Computed values

Q: What does DFT (PBEsol) give for In2Ga3N5 (C2)?
A: The lattice parameter a is 10.41 Å, the b is 4.696 Å, the length of lattice vector c is 7.373 Å, the D_calc is 6.574 g cm⁻³, the nearest-neighbor distance averaged over all atoms is 1.990 Å and the β angle of the conventional unit cell is 134.5 deg.